{"compound": "CdHgTe2", "space_group": "P3121", "system": "Sb substituting for Hg, 1 in 9", "method": "HSE06", "computed largest spacing between adjacent energy levels near the Fermi level [eV]": 1.193, "computed energy gap between occupied and unoccupied states [eV]": 0.000}